DFT results

Crystal & Case & Functional & Remark & Result \\
\hline
Ba-doped Sr$_3$Ti$_2$O$_7$ (Ruddlesden-Popper phase, 4 Sr replaced per 2 formula units) & lowest arrangement found, stress-free, space group Fmm2, the ideal Ruddlesden-Popper cell's axes a ≤ b, single domain at 0 K and fixed strain & GGA-PBEsol & the same calculation in r2SCAN+rVV10 missed its lab check; functionals disagree over twofold along one direction; functionals disagree on whether it's polar; the cell is polar, so this may be a frozen ferroelectric's response & mean static permittivity 123; static permittivity along a 170; static permittivity along b 170; static permittivity along c 28.5 \\
TiO$_2$:Al,Sb (rutile, 1 Al_Ti + 1 Sb_Ti in 8 f.u.) & T = 0 K, single domain, strain fixed at the zero-stress geometry, most favorable configuration found, SG Imm2, ideal rutile cell axes, a ≤ b & LDA & the same calculation in r2SCAN+rVV10 missed its lab check; functionals disagree on whether it's polar; undoped rutile TiO2 comes out much too soft & mean static permittivity 101; static permittivity along a 101; static permittivity along b 101; static permittivity along c 101 \\
TiO$_2$:Sc,W (rutile, 2 Sc_Ti + 1 W_Ti in 8 f.u.) & T = 0 K, single domain, strain fixed at the zero-stress geometry, most favorable configuration found, SG Imm2, ideal rutile cell axes, a ≤ b & GGA-PBEsol & the same calculation in r2SCAN+rVV10 missed its lab check; the cell is polar, so this may be a frozen ferroelectric's response; undoped rutile TiO2 comes out much too soft & mean static permittivity 86.0; static permittivity along a 64.5; static permittivity along b 64.5; static permittivity along c 129 \\
Ti-doped m-HfO$_2$ (P21/c), 6.25 cat% Ti & in-plane cell vectors of the polar phase's (001) plane scaled by +1% biaxial strain, own orientation of lowest energy, one special quasi-random Hf$_{30}$Ti$_2$O$_{64}$ cell & GGA-PBEsol & not checked against measurements & mean static permittivity (at fixed strain) 20.2; static permittivity normal to the film (at fixed strain, with its long axis along the film's normal and its twofold axis in the film's plane) 16.4; mean optical permittivity 5.12; lowest principal static permittivity (at fixed strain) 16.0; middle principal static permittivity (at fixed strain) 21.9; highest principal static permittivity (at fixed strain) 22.7 \\